formula & space group & method & remark & result \\
\hline
MnFe6Ge & P-6m2 & r2SCAN meta-GGA & - & lattice parameter a 5.246 Å; cell length c 4.265 Å \\
Hf2Ti2Te3S3Se2 & P1 & DFT-LDA & doubtful: it includes the strain energy of another functional's geometry & formation energy per atom -1.22 eV per atom \\